Calculated properties

formula	symmetry	case	functional	result
LiCdInSe₃	Cm	+1% biaxial strain in the (010) plane	MACE-MPA-0 (machine-learned potential)	atomic volume 28 Å^3/atom
Pb₃ZnTe₄	P4̄3m	-	PBEsol	atomic volume 41 Å^3/atom
Ag₂CoSnS₄	I4̄	-0.5% biaxial strain in the (001) plane	MACE-MPA-0 (machine-learned potential)	atomic volume 23 Å^3/atom
brownmillerite-type Sr₂In₂O₅	-	-1.5% uniaxial strain along [010], other dimensions held	PBEsol	calculated band gap 1.0 eV
NbCoPtAl	F4̄3m	-	r²SCAN	total magnetic moment per atom 0.5 μ_B/atom
CaLa₂TiO₆	R3̄	-	PBEsol	calculated lowest direct band-gap energy E_dir 3.312 eV
Mg2Gd3In	Cmmm	-	MACE-MPA-0 (machine-learned potential)	lowest optical-branch frequency at the BZ center (negative for an imaginary mode) 37.02 cm^-1
Ca₂MgZnN	P4/mmm	-	PBEsol	atomic volume 20 Å^3/atom
SrCu₂S₂	I4/mmm	-	PBEsol+D3	atomic volume 17 Å^3/atom
layered perovskite Sr₂VO₄	-	-	HSE06	largest atomic spin magnetic moment 1.013 Bohr magnetons
CeRhCoSnSi	Imm2	-	SevenNet-0 (machine-learned potential)	lowest optical-branch frequency at the BZ center (negative for an imaginary mode) 73.06 cm^-1
C₁₀H₆As₄Se₄	Fmmm	-	rVV10	atomic volume 17 Å^3/atom